Computed values

compound & space group & theory & computed direct band gap [eV] \\
\hline
Rb2AsF5 & I4mm, no. 107 & PBEsol & 5.051 \\